DFT results

[r2SCAN+D3(BJ)] Cd2Pb (space group Fm-3m) (remark: doubtful: it includes the strain energy of another functional's geometry): energy of formation = 0.1 eV/atom
[rSCAN] orthorhombic BaAu2GeS2Se2 (space group P2_12_12, no. 18) (remark: doubtful: it includes the strain energy of another functional's geometry): energy of formation = -0.8 eV/atom
[r2SCAN+D3(BJ)] trigonal TiVSn2S8 (space group P-3m1, no. 164) (remark: doubtful: it includes the strain energy of another functional's geometry): energy of formation = -0.9 eV/atom
[DFT-r2SCAN] In3GaAl2Sb5P (space group Cm): energy of formation = -0.3 eV/atom
[rev-vdW-DF2] Hf3TiSe8 (space group R-3m): energy of formation = -1.3 eV/atom
[DFT-PBEsol] cubic AuGeSb (space group P2_13, no. 198): energy of formation = -0.1 eV/atom
[DFT-PBEsol] Mn2CuIn3 (space group P4/mmm): energy of formation = 0.2 eV/atom
[r2SCAN+D3(BJ)-ATM] Ag2IrCl6 (space group R-3): energy of formation = -0.7 eV/atom
[SevenNet-l3i5 (machine-learned potential)] Mg4Au3Al (space group R-3m): energy of formation = -0.5 eV/atom
[DFT-PBEsol] trigonal RbCoGaF6 (space group P-31m, no. 162): energy of formation = -2.3 eV/atom
[rVV10] Zr4Ti4Ag3Hg (space group I4mm): energy of formation = -0.1 eV/atom
[PET-OMat-S (machine-learned potential)] rhombohedral Ga4NAs2P (space group R3m, no. 160): energy of formation = -0.2 eV/atom